Ti-doped stepped Mo(321) (one dopant atom on the Mo site 0.7 Å below the surface) by rev-vdW-DF2 → Ti height above the topmost atoms of the clean surface -0.64 Å, off-center displacement of Ti 0.10 Å, shortest Ti–Mo distance 2.69 Å, QTAIM charge of Ti 0.95 e, maximum host-atom displacement Δr$_{max}$ 0.05 Å